{"formula": "wurtzite AlN", "sg": "P63mc", "case": "Sc on Al's site, neutral", "xc": "HSE06", "nearest-neighbor Sc–N distance (3 N atoms) [angstrom]": 2.03, "harmonic scandium–nitrogen stretch constant for the 3 closest nitrogen atoms [eV/Å²]": 11.2, "Sc–N distance (4th nearest N atom) [angstrom]": 2.07, "spring constant along the line from scandium to the 4th closest nitrogen atom [eV/Å²]": 8.5}